Calculated properties

1. Ca4MgSe5(10-17) slab (R-3m), terminated by a half-occupied layer of Se, with Ca, Se, Ca, Se and Mg beneath, from the bulk band edges: HSE06 conduction band minimum below the vacuum level 2.4 eV
2. Sc2GeO5 (C2/c), (001) surface, ending in half a plane of O over GeO, Sc, half a plane of O and O, from the bulk band edges: r2SCAN conduction band minimum below the vacuum level 3.1 eV
3. rutile (titanium dioxide), (1 0 1) facet, O-terminated, with Ti beneath, from the bulk band edges: HSE06 conduction band minimum below the vacuum level 4.3 eV; vs expt.: TiO2 (rutile, P42/mnm): electron affinity = 3.9 eV (approximate)
4. Cr2SeS3(0001) slab (P3m1), S-terminated, with Cr, S and Se beneath, from the bulk band edges: r²SCAN+rVV10 conduction band minimum below the vacuum level 5.7 eV
5. zinc phosphorus triselenide(0001) slab (R-3), terminated by 3 Se, with P beneath, from the bulk band edges: HSE06 conduction band minimum below the vacuum level 3.9 eV
6. CsKMo3O10(0 1 0) slab (P-1), K-terminated, with O beneath, from the bulk band edges: HSE06 conduction band minimum below the vacuum level 2.4 eV
7. LaScTeO6(10-12) slab (P-31c), O-terminated, with 2 O beneath, from the bulk band edges: HSE06 conduction band minimum below the vacuum level 2.8 eV
8. HgP2 (Pna21), (010) surface, ending in P over Hg, from the bulk band edges: HSE06 conduction band minimum below the vacuum level 3.4 eV